Calculated properties

With LAK on r2SCAN geometries, we obtain for an O atom (bonded to 2 In, 1 Ga and 1 Zn; 2.51 Å from the defect) at interstitial H (charge +1; as a hydroxyl; nearest metals Zn at 2.3 Å, Zn at 2.4 Å, In at 2.6 Å, Zn at 2.7 Å and Ga at 2.9 Å) in InGaZnO<sub>4</sub> in a low-density amorphous state at 4.75 g/cm³ (remark: such values missed their lab check; a learned potential made the glass) a quadrupole coupling C_Q of ¹⁷O of -2.89 MHz.